DFT results

formula & symmetry & system & method & remark & result \\
\hline
Sc2FePt & P4/mmm & (110) surface, 4.5 Å film & PBEsol & - & density of states within about 0.2 eV of the Fermi level 0.904 states/eV per atom \\
RhGaSb & F-43m & (110) face, thickness t = 8.6 Å & r2SCAN & - & work function 4.68 eV \\
Y4Si3GeO14 & P2_1 & - & HSE06 & - & density 4.491 g/cm³; mean distance to the nearest neighbour 1.755 Å; lattice constant a 6.657 Å; lattice constant b 6.710 Å; lattice constant c 12.19 Å; β of the conventional cell 90.09 ° \\
LuBiO3 & Pnma & (100) surface, 9.1 Å film & HSE06 & - & calculated band gap 3.16 eV \\
Ti4Nb4Ir & I4/mmm & (110) face, thickness t = 13.6 Å & PBEsol+DMFT & - & largest lasting moment of a d shell in the paramagnet 0.198 μB; largest instantaneous moment of a d shell 1.789 μB; mass enhancement of the quasiparticles 1.158 \\
ScAuO3 & Cmmm & neutral Sc antisite on the Au site (site 1 of 2), 30-atom cell, chemical potentials of the pure elements & PBEsol & - & formation energy -8.92 eV \\
Li2TiO3 & C2/c & (010) face, thickness t = 4.3 Å & WC & doubtful: it includes the strain energy of another functional's geometry & surface energy 2.45 J/m² \\
TiNb3C2N2 & I4/mmm & - & r2SCAN & - & lattice constant a 4.410 Å; lattice constant c 8.814 Å; density 7.336 g/cm³; mean distance to the nearest neighbour 2.184 Å; shortest distance between two atoms 2.151 Å \\
KNa2YCl6 & R3 & - & GW (G0W0@r²SCAN) & - & calculated widest gap near the Fermi level 8.175 eV; calculated gap between filled and empty levels 8.175 eV \\
Zr6B2CS3 & P-1 & - & HSEsol & - & density of states within about 0.4 eV of the Fermi level 0.266 states/eV per atom \\
Rb2PdO2 & Immm & (010) face, thickness t = 12.3 Å & LDA & - & electron affinity 1.89 eV \\
wolframite-type NiMoO4 & P2/c & Ca substituting for Mo, 1 in 4 & PBEsol & not the ground state & net spin moment of the cell 4.002 μB; largest spin moment on one atom 0.794 μB \\
WC-type HfS & P-6m2 & Cl replacing S, substituted fraction x = 1/18 & HSE06 & - & density of states within about 0.4 eV of the Fermi level 0.214 states/eV per atom \\
ScTi2Fe3 & P4/mmm & Ta replacing Ti, substituted fraction x = 1/8 & HSE06 & - & density of states within about 0.4 eV of the Fermi level 0.237 states/eV per atom \\
NaC & Immm & Mg substituting for Na, 1 in 16 & r²SCAN+D3(BJ)-ATM & doubtful & net spin moment of the cell 0.107 μB; largest spin moment on one atom 0.002 μB \\
USb2O6 & C2/m & neutral O-site vacancy (next to 1 U), 36-atom cell, chemical potentials of the pure elements & MACE-MPA-0+D3(BJ) (machine-learned potential) & - & formation energy 3.48 eV \\
Zn2GeSiN4 & Pm & neutral N antisite on the Zn site (4-fold site), 32-atom cell, chemical potentials of the pure elements & r2SCAN & - & formation energy 5.28 eV \\
NbNi2Si2 & I4/mmm & Al replacing Ni, substituted fraction x = 1/10 & r2SCAN & - & lattice constant a 3.578 Å; lattice constant c 10.10 Å; mean distance from the doped site to its 4 nearest neighbours 2.407 Å; change in volume per atom 1.362 % \\
Pd5Ni3 & P4/mmm & Ag replacing Ni (site 1 of 2), doped with 16.7% silver & OFR2 & - & density of states within about 0.4 eV of the Fermi level 1.241 states/eV per atom; spin polarisation near the Fermi level -50.26 %; net spin moment of the cell 6.884 μB; largest spin moment on one atom 0.866 μB \\
BaCaAu2 & Fm-3m & neutral Ca antisite on the Au site, 32-atom cell, chemical potentials of the pure elements & r2SCAN & - & formation energy 1.83 eV \\
Mg4Au2Zn & R-3m & - & vdW-DF-cx & - & density of states within about 0.4 eV of the Fermi level 0.309 states/eV per atom \\
Ca2AgAuAs2 & - & (11-20) slab, ≈9 Å thick, Ag → Li substitution at the outermost Ag sites & r2SCAN & - & ionization potential 3.91 eV \\
PtPdSi & Amm2 & (010) face, thickness t = 3.7 Å & r2SCAN & - & mean distance to the nearest neighbour 2.339 Å; distance between the film's outermost nuclei 2.843 Å; shortest distance between two atoms 2.301 Å \\
Hf2IrAl3 & R-3m & neutral Ir-site vacancy, 24-atom cell, chemical potentials of the pure elements & HSE06 & doubtful: it includes the strain energy of another functional's geometry & formation energy 3.92 eV \\
Hf3Ni2Si2Ge2 & Cm & - & TM & - & density of states within about 0.4 eV of the Fermi level 0.387 states/eV per atom \\
Sr2GdRuO6 & P21/c & neutral O interstitial, 40-atom cell & PBEsol & not the ground state; doubtful & net spin moment of the cell 40 μB \\
MnFe8Pt2Pd & Pm & neutral N interstitial, 24-atom cell & WC & not the ground state & density of states within about 0.4 eV of the Fermi level 1.026 states/eV per atom; spin polarisation near the Fermi level -33.24 %; net spin moment of the cell 47.97 μB; largest spin moment on one atom 2.712 μB \\
Cs2Ca2H2Cl3F & Fmmm & - & PBEsol & doubtful: the cell and its end members may not have kept one structure & energy of mixing from CsCaHF2 and CsCaHCl2 in the P4/mmm structure 22.45 meV/atom \\
ZnInF5 & C2/c & - & HSE06 & - & calculated widest gap near the Fermi level 5.469 eV; calculated gap between filled and empty levels 5.469 eV \\
LaPdPb & P-62m & (10-10) face, thickness t = 6.7 Å & r2SCAN & - & density of states within about 0.2 eV of the Fermi level 0.749 states/eV per atom \\
HfTi3Ru2 & Amm2 & - & MACE-MPA-0 (machine-learned potential) & - & transverse speed of sound in a polycrystal 2.699 km/s; elastic Debye temperature 357.1 K \\
CaPtH4 & Immm & (100) face, thickness t = 5.8 Å & LDA & doubtful: it includes the strain energy of another functional's geometry & surface energy 0.81 J/m² \\